Simulation summary

We ran HSE on Ga-site Y (Y(Ga)) in indium gallium zinc oxide [R3m] (ordered model, neutral) and found that its Y–O distance to the 3 nearest O neighbors is 2.11 Å, its Y–O bond-stretching stiffness for each of the 3 O atoms closest to Y is 10.9 eV/Å², its 4th shortest Y–O interatomic distance is 2.17 Å, its spring constant along the line from yttrium to the 4th closest oxygen atom is 6.9 eV/Å², its 5th shortest Y–O interatomic distance is 2.18 Å and its spring constant along the line from yttrium to the 5th closest oxygen atom is 6.6 eV/Å². When In-site Y (Y(In)) in bixbyite indium oxide (C2-symmetric In site, neutral) is calculated with HSE, the Y–O distance to the 2 nearest O neighbors is 2.20 Å, the Y–O bond-stretching stiffness for each of the 2 O atoms closest to Y is 5.7 eV/Å², the 3rd to 4th shortest Y–O interatomic distance is 2.25 Å, the Y–O stretching force constant for the 3rd to 4th nearest O atoms is 4.6 eV/Å², the d(Y–O) for the 5th–6th nearest O atoms is 2.29 Å and the radial spring constant between yttrium and the 5th to 6th closest oxygen atoms is 3.3 eV/Å².